## alpha-Al2O3 (space group R-3c, rhombohedral), N-Cu pair (N_O–Cu_i), charge 0, atom: N with 4 Al at 1.85 to 1.97 Å and 1 Cu at 1.92 Å, part of the defect
DFT-r2SCAN results
net Bader charge on N in the ground state: -2.21 e

## aqueous-phase hydrolysis of the Si-O linkage by H3O⁺ in the Si(OSiH3)2(CH3)-OSiH3 cluster representing a low-κ organosilicate dielectric, 3 further explicit waters, etchant at 1 mol/L, an alternative to the lowest path found, associative path
ωB97M-V/C-PCM//B3LYP-D4 results
remark: this method missed its lab check; probably too high, as the hydronium must stay beside the bond
free energy of activation ΔG_act (25 °C, max. rise from reactants or any prior minimum): 102.0 kJ/mol

## Cl/Si0.5Ge0.5(100)-(2×1) at a coverage of 1 Cl per dimer atom, one impact of a neutral 50 eV Ar atom, incident along the normal, aimed at a point 0.1 Å from the highest atom, which is Cl, on a line that passes 0.10 Å from Cl 2.0 Å above the top and 0.75 Å from Ge at the top, slab at 0 K, depths below the host's highest atom, negative above it
r2SCAN molecular dynamics results
remark: one trajectory, not a mean
lattice kinetic energy of the slab at time 0.8 fs: 0.00 eV
lattice kinetic energy of the slab at time 5 fs: 0.00 eV
lattice kinetic energy of the slab at time 9.2 fs: 0.01 eV
lattice kinetic energy of the slab at time 13.5 fs: 0.30 eV
lattice kinetic energy of the slab at time 18.8 fs: 10.83 eV
lattice kinetic energy of the slab at time 20 fs: 17.96 eV

## bare Al(111), band of the C-O stretch of CO bonded to Mo (the higher in wavenumber of 2 such; one mode per cell) at the reacting site after the step Mo(CO)6 → Mo(CO)5* + CO*, 1.1 nm² cell
r2SCAN+rVV10 results
remark: such values missed their lab check in r2SCAN+rVV10; the product may have lower forms
harmonic wavenumber: 2104 cm⁻¹

## Ti substituting for Si near the interface of HfO2/SiO2 on Si0.75Ge0.25(001) pseudomorphically strained to Si, 3.2 Å into the Si0.75Ge0.25 from interface 1, the upper (001) face of Si0.75Ge0.25 against SiO2
DFT-HSE06 results
remark: one site in one model; shallow levels aren't counted
charge state with minimum formation energy at the Si0.75Ge0.25 VBM: 0.00 e
lowest-energy charge state with the Fermi level at the Si0.75Ge0.25 CBM: -1 e

## amorphous In-Ga-O with In:Ga = 2:1, metal with a share of the trapped electrons at an O vacancy (charge 0)
DFT-r2SCAN results
remark: such values missed their lab check, which had only other elements; a learned potential made the glass; some sites may ionize in a larger cell; some sites aren't minima in HSE06; some sites include a lasting rearrangement of the glass
mean abs(C_Q) of ¹¹⁵In bonded to 5 O (19 sites): 180 MHz

## beta-N4Si3, Mg-Si pair (Mg_Si–Si_N), on the N site with 3 Si neighbours at a mean 1.73 Å, net spin 1 μB at charge +2 and 0 μB at charge +1, in a metastable form at charge +2
HISS results
remark: such values missed their lab check
vertical emission energy for recombination of a conduction band electron with the defect in charge state +2: 3.25 eV
vertical defect-to-conduction-band transition energy, initial charge +1: 5.79 eV
vertical emission energy for radiative capture of a hole by the defect in charge state +1: 0.84 eV
vertical hole photoionization energy of the defect in charge state +2: 3.37 eV

## clean (110) surface of In0.5Ga0.5As, N atom (bonded to 2 H and N, and to Ga of the surface) of intact adsorbed N2H4, coverage 0.69 per nm²
r2SCAN+rVV10 results
remark: the alloy is an ordered stand-in
shortest N-H bond distance: 1.02 Å
longest N–H bond length: 1.03 Å
r(N-N): 1.46 Å
bond length between adsorbate N and surface Ga: 2.10 Å
z coordinate relative to the highest non-hydrogen atom of the slab without adsorbate: 1.1 Å

## reaction MoH2Cp2* → MoHCp2* + H* on Mo(110) precovered with 1.1 (Cp) per nm², 1.75 nm² cell
optB88-vdW//rev-vdW-DF2 results
remark: the same calculation in rev-vdW-DF2 missed its lab check on clean surfaces' barriers
transition-state energy relative to that on the clean surface, both referenced to the gas phase: 0.30 eV

## a bilayer of GaSe-type GaInS2 (S-In-Ga-S from the bottom) on SnS2 in AbC AbbA stacking, sites lettered from the bottom, anions in capitals, strained to a common lattice
HSE06 on r2SCAN+rVV10 geometries results
remark: not checked against measurements
valence band edge Ev relative to the upper vacuum level (at fractional position 0.28 along the line from Γ to K): -6.616 eV
VBM weight on layer 1 from the bottom: 14 %
VBM weight on layer 2 from the bottom: 86 %
E_CBM at M w.r.t. the vacuum above the top surface: -4.550 eV
layer 1 contribution to the CBM (layers counted from the bottom): 97 %
layer 2 contribution to the CBM (layers counted from the bottom): 3 %

## a-In2O3, In atom (bonded to 4 O; 3.18 Å from the defect) at interstitial H (charge +1; as a hydroxyl; nearest metals In at 2.7 Å, In at 2.7 Å, In at 2.7 Å, In at 3.2 Å and In at 3.8 Å)
HSE06 on r2SCAN geometries results
remark: such values missed their lab check, which had only other elements; a learned potential made the glass; the structure isn't a minimum in HSE06
¹¹⁵In quadrupolar coupling constant C_Q: -142 MHz

## amorphous In-Ga-O with In:Ga = 1:1, O atom (neighbours Ga at 1.84 Å (which has 4 O), Ga at 2.08 Å (5 O), Ga at 2.18 Å (5 O), In at 2.23 Å (6 O)), defect-free, quenched sample 8, 1 eV broadening, energy scale calibrated to ZnO's measured peak
r2SCAN with half a core hole results
remark: such values missed their lab check; a learned potential made the glass
oxygen K-edge photoabsorption onset (defined by σ reaching 0.25 Mb): 532.04 eV
centre of gravity of the oxygen K-edge X-ray absorption spectrum over 528–548 eV: 539.04 eV
position of the 1st of 3 absorption peaks at the O K edge: 534.8 eV
energy of the 2nd of 3 peaks in the O K-edge XANES: 536.6 eV
E_peak (O K-edge absorption, peak 3 of 3): 540.4 eV

## monoclinic O2Zr (space group P21/c, monoclinic), La-Y pair (La_Zr–Y_Zr), in its lowest form at each charge
DFT-r2SCAN results
remark: not checked against measurements
defect relaxation volume for q = 0: 18.6 Å³
strain derivative of the formation energy in charge state 0 under tensile biaxial strain in the (001) plane: -307 meV/%
∂E_form/∂ε for [100] uniaxial loading with free lateral relaxation, tensile strain positive, charge 0: -62 meV/%

## Zr(MeCp)2(CH3) adsorbed on Al-terminated D023-ZrAl3(110)
RPBE//rev-vdW-DF2 results
remark: the same calculation in rev-vdW-DF2 missed its lab check; some starts fell apart, so it may be short-lived
E_f [reference phases: Zr(s), CH4(g), H2(g)]: 13.25 eV

## gaseous Ir(MeCp)(chd), name: (1,3-cyclohexadiene)(methylcyclopentadienyl)iridium
G0W0@ωB97X-D3(BJ)//ωB97X-D3(BJ) results
remark: not checked against measurements
electron binding energy of occupied level 25, numbered downward from the highest with degenerate levels taken together: 27.2 eV

## MgZn7Se8 (space group F-43m), Ru on Zn's site, an ordered alloy, on the 4b site with 4 Se neighbours at a mean 2.47 Å, with the pure elements as reservoirs
rev-vdW-DF2 with HSE06 band edges results
remark: not checked against measurements
formation energy ΔEf with the Fermi level at the center of the bandgap: 3.58 eV
preferred defect charge q with the electron chemical potential at mid-gap: 1 e

## reaction in which H2SO5 oxidizes the Si-Si bond of the silicon model cluster SiH2(OH)-SiH3 in water, 3 further explicit waters, etchant at 1 mol/L, its parts already together, multistep oxidation
PBE0-D3(BJ)/SMD//B3LYP-D4 results
remark: this method missed its lab check
free energy of activation ΔG_act (25 °C, max. rise from reactants or any prior minimum): 71.8 kJ/mol
lg(k/s⁻¹) per bond from Eyring theory at 25 °C and c(preassociated etchant) = 1 mol/L: 0.2

## silicon dangling bond back-bonded to three oxygen atoms near the interface of SiO2 with Si(001), 3.1 Å into the amorphous SiO2 from interface 1, total charge 0, reaction: Si• + H2O → Si-OH + H
DFT-r2SCAN results
remark: one path at one site in one model; the bonds that change differ from those named; the released atom ends up bonded, not free; only H's modes are counted; not checked against measurements
ZPE correction to the forward barrier (H): -0.257 eV
ΔE_ZPE‡ (forward, D): -0.182 eV
ΔE_ZPE,rev (H): -0.160 eV
zero-point energy correction to the reverse barrier for deuterium: -0.113 eV
zero-point energy correction to the reaction energy, with hydrogen: -0.097 eV
zero-point vibrational energy (ZPVE) correction to the energy of reaction, deuterium case: -0.068 eV

## reaction Rh(acac)(cod)* → Rh(acac)* + cod* on Rh(111) precovered with 23.5 B per nm², 1.57 nm² cell, acac: acetylacetonate, cod: 1,5-cyclooctadiene
harmonic transition-state theory on optB88-vdW//rev-vdW-DF2 results
remark: the same calculation in rev-vdW-DF2 missed its lab check on clean surfaces' barriers; the surface itself rearranges; an adsorbed state may be short-lived; the layer has a lower arrangement that the search missed; the barrier may be far too high, as the path may not begin at the reactant's lowest pose; the layer rearranges into a higher form than its reference, and a lower one may exist; the search may have missed a lower arrangement of the layer; the path may rise further; only an estimate, as no saddle converged; may be too fast, as any rise to the separated fragments isn't counted
lg(k_fwd/s⁻¹) at 200 °C: 5.4
lg(k_fwd/s⁻¹) at 300 °C: 6.8
lg(k_fwd/s⁻¹) at 400 °C: 7.7

## hydrogen-passivated Ge(100)-2×1 surface with a single H on every dimer atom, C atom (in C4H12NSi; bonded to 3 H and C; one of 2 alike) of the adsorbed product of the step Ge-H* + SiH2(NEt2)2 → Ge-SiH2(NEt2)* + HNEt2, coverage 0.78 per nm²
PBEsol ΔSCF on r2SCAN+rVV10 geometries results
remark: not checked against measurements; the product may have lower forms
C 1s BE shift relative to C bonded to 3 H and C in isolated gas-phase BDEAS: -0.74 eV

## wurtzite AlN with Be on 4.17% of the cation sites and Zr on 4.17% of the cation sites, stress-free, one quasi-random Al44Be2Zr2N48 cell, lowest unconstrained path found for polarization reversal in 48 formula units
DFT-r2SCAN results
remark: not checked against measurements
ΔEsw (switching barrier): 78.8 meV per formula unit

## low-cristobalite SiO2(101) (single-silanol coverage: 4.9 nm⁻²), band of the O-H stretch of weakly hydrogen-bonded OH bonded to Si (the higher in wavenumber of 2 such; 2 modes per cell) at the reacting site before the step O-H* + Mo(NtBu)2(NMe2)2 → O-Mo(NtBu)2(NMe2)* + HNMe2, 1.6 nm² cell
DFT-PBEsol results
remark: not checked against measurements
integrated IR absorption intensity per cell, polarised along the surface normal: 2.6 km/mol

## 2H-MoS2 (space group P63/mmc, hexagonal), O-Ti pair (O_S–Ti_Mo), 2H polytype, at the measured lattice, charge -2, Cs symmetry, local vibrational mode: the highest of 3
DFT-r2SCAN results
fraction of the mode's kinetic energy localized on the defect's O atom: 0.81
kinetic energy fraction of the mode localized on a S atom near the defect: 0.04
kinetic energy fraction of the mode localized on a Ti neighbor at 2.02 Å from the defect O: 0.04
kinetic energy fraction of the mode localized on a Mo neighbor at 2.05 Å from the defect O: 0.04
kinetic energy fraction of the mode localized on a Mo neighbor at 2.06 Å from the defect O: 0.04
angle between the c axis and the displacement of the defect O atom: 11 °

## cleavage of adsorbed SiH2Cl2 to adsorbed SiHCl2 plus adsorbed H on Ru/Si-terminated CsCl-type RuSi(110) precovered to 6.2 CO per nm², 0.97 nm² cell
rev-vdW-DF2 results
remark: this method missed its lab check on clean surfaces' barriers
reaction barrier measured from the adsorbed reactant: 0.65 eV
ETS − E(separately adsorbed products): 0.95 eV
transition-state energy referenced to the vapor-phase reactant: -0.48 eV
transition-state energy relative to that on the clean surface, both referenced to the gas phase: 0.92 eV